According to r²SCAN+U, tetragonal Ra$_2$VSi$_2$O$_8$ (space group P4bm) has a max. atomic-sphere spin moment m$_s$ of 0.72 μB, an average spin splitting in the highest 1 eV of occupied states of 0.000 eV, a mean spin-splitting energy over the first 1 eV of the unoccupied bands of 0.003 eV and an altermagnetic stabilisation energy, min E$_{other}$ − min E$_{AM}$ of 0.0 meV per magnetic atom.
According to r2SCAN, monoclinic TiVZn (space group P2$_1$/m) has a max. atomic-sphere spin moment m$_s$ of 1.31 μB.
According to r²SCAN+U+rVV10, monoclinic RbMnInI$_4$ (space group P2$_1$/m) has a max. atomic-sphere spin moment m$_s$ of 4.48 μB.
At the r2SCAN level, tetragonal ScNbFe$_2$ (space group P4/mmm) shows a max. atomic-sphere spin moment m$_s$ of 1.36 μB.
According to r2SCAN, tetragonal BaMnPdAs$_2$ (space group I$\bar{4}$m2) has a max. atomic-sphere spin moment m$_s$ of 3.82 μB.
According to r2SCAN, monoclinic FeRhF (space group P2/m) has a max. atomic-sphere spin moment m$_s$ of 3.33 μB.
At the r²SCAN+U+rVV10 level, triclinic CoF$_2$·2H$_2$O (space group P$\bar{1}$) shows a max. atomic-sphere spin moment m$_s$ of 2.64 μB.
According to r2SCAN, orthorhombic Y$_2$FeNiAl$_4$ (space group Amm2) has a max. atomic-sphere spin moment m$_s$ of 2.14 μB.
According to r2SCAN, hexagonal SrRh$_3$Cu$_2$ (space group P6/mmm) has a max. atomic-sphere spin moment m$_s$ of 0.49 μB.
At the r²SCAN+U+rVV10 level, Rb2PbMnCl6 (space group Fm-3m) shows a max. atomic-sphere spin moment m$_s$ of 4.45 μB.
According to r2SCAN, tetragonal CrRu$_3$Si$_2$ (space group P4/mmm) has a max. atomic-sphere spin moment m$_s$ of 2.65 μB.
At the r²SCAN+rVV10 level, triclinic Tl$_3$OsBr$_7$ (space group P1) shows a max. atomic-sphere spin moment m$_s$ of 1.17 μB.
At the r²SCAN+U+rVV10 level, monoclinic CsAgMnBr$_4$ (space group P2$_1$/m) shows a max. atomic-sphere spin moment m$_s$ of 4.38 μB.
At the r²SCAN+U+rVV10 level, Cs2Cu2MnCl6 (space group C2/m) shows a max. atomic-sphere spin moment m$_s$ of 4.47 μB.
According to r2SCAN, tetragonal Y$_2$FeAu (space group P4/mmm) has a max. atomic-sphere spin moment m$_s$ of 2.75 μB.
At the r2SCAN level, Zr4MnPd3 (space group P4/mmm) shows a max. atomic-sphere spin moment m$_s$ of 3.48 μB.
According to r2SCAN, orthorhombic Sr$_2$FeCuSn$_4$ (space group Amm2) has a max. atomic-sphere spin moment m$_s$ of 2.78 μB.
According to r²SCAN+U, monoclinic Na$_3$Fe$_2$SbO$_6$ (space group C2/m) has a max. atomic-sphere spin moment m$_s$ of 3.49 μB.
According to r²SCAN+rVV10, orthorhombic C$_6$H$_6$MnO$_6$S (space group Pnma) has a max. atomic-sphere spin moment m$_s$ of 4.19 μB, an average spin splitting in the highest 1 eV of occupied states of 0.005 eV, a mean spin-splitting energy over the first 1 eV of the unoccupied bands of 0.014 eV and an altermagnetic stabilisation energy, min E$_{other}$ − min E$_{AM}$ of 0.2 meV per magnetic atom.
At the r²SCAN+rVV10 level, monoclinic CuCrTe$_4$ (space group P2/m) shows a max. atomic-sphere spin moment m$_s$ of 3.07 μB.
At the r2SCAN level, EuIr4In2Ge4 (space group I-42m) shows a max. atomic-sphere spin moment m$_s$ of 6.80 μB.
At the r²SCAN+U level, orthorhombic MnGa$_2$TeO$_8$ (space group Cmmm) shows a max. atomic-sphere spin moment m$_s$ of 2.61 μB.
At the r2SCAN level, monoclinic VW$_2$Pt$_8$ (space group C2/m) shows a max. atomic-sphere spin moment m$_s$ of 1.49 μB.
According to r²SCAN+U+rVV10, tetragonal Tl₂WBr₆ (space group I4/m) has a max. atomic-sphere spin moment m$_s$ of 1.39 μB.